Computed values

Task: estimate the r2SCAN result for the N_O–Ti_Hf complex in monoclinic HfO₂ (space group P2₁/c, No. 14) (remark: the host may rearrange around N_O(+3)).
Answer: pairing energy for N_O[3+] + Ti_Hf[0] ⇌ (N_O–Ti_Hf)[3+] (positive if bound) 1.12 eV